Computed values

compound & case & functional & remark & result \\
\hline
dissociation of adsorbed CHOH into COH* and H* on Si-terminated NiSi2(111) & - & harmonic transition-state theory on r²SCAN+rVV10//rev-vdW-DF2 & the same calculation in rev-vdW-DF2 missed its lab check on barriers & log10 of the forward rate coefficient in s⁻¹ at 200 °C -2.1; log10 of the forward rate coefficient in s⁻¹ at 300 °C 0.5; log10 of the forward rate coefficient in s⁻¹ at 400 °C 2.4; log10(k_rev/s⁻¹) at 300 °C, per site at unit coverages 6.1 \\
isolated neutral Ti–I atom pair & lowest electronic state found, spin-unrestricted & scalar-relativistic r²SCAN & - & ⟨S²⟩ value at R = 2 Å 3.77; ⟨S²⟩ value at R = 2.2 Å 3.77; ⟨S²⟩ value at R = 2.4 Å 3.77 \\